Calculated properties

PBEsol+DMFT gives the (100) surface of Co₂CaBP (I4mm) (3.6-Å-thick slab) a calculated E_gap of 0.00 eV.
HISS+SOC gives the (100) surface of PtRuHfSi₂ (I4̄m2) (5.9-Å-thick slab) a calculated E_gap of 0.00 eV.
HSE predicts that the (010) surface of Zr₂S₃ (C2/m) (16.1-Å-thick slab) has a calculated E_gap of 0.00 eV.
SCAN+rVV10 gives a sheet of Ni2Al2Se5 (P-3m1) (1 layer) (remark: not the ground state; doubtful) a calculated E_gap of 0.00 eV.
HSE gives the (100) surface of Rb2AgBiCl6 (I4/m) (11.0 Å film) a calculated E_gap of 3.11 eV.
HSE gives PbTe (P6₃/mmc) a calculated E_gap of 0.43 eV. Measurements on PbTe (phase not stated) find a band gap of 0.3 eV (thermal gap from high-temperature conductivity, approximate, intrinsic conductivity slope).
HSE predicts that the (112̄0) surface of B₄PAsSb₂ (R3m) (8.7-Å-thick slab) has a calculated E_gap of 0.90 eV.
HSE gives the (101̄0) surface of FeBa₃Sb₂O₆ (P3̄m1) (15.0-Å-thick slab) (remark: not the ground state) a calculated E_gap of 0.00 eV.